Calculated properties

the gas-phase reaction Zr(SH)4 → Zr(SH)3 + SH was studied in ωB97M(2)//PBE0-D3(BJ) (remark: not checked against measurements), where its BDE at 298 K equals 372.9 kJ/mol.
the gas-phase reaction TiCl4 → TiCl3 + Cl was studied in ωB97M-V//PBE0-D3(BJ) (remark: may be wrong, to judge by measurements), where its BDE at 298 K equals 351.7 kJ/mol, its reaction Gibbs energy, Δ_rG, at T = 298 K and p = 1 bar equals 308 kJ/mol, its reaction Gibbs energy, Δ_rG, at T = 500 K and p = 1 bar equals 278 kJ/mol and its reaction Gibbs energy, Δ_rG, at T = 700 K and p = 1 bar equals 249 kJ/mol.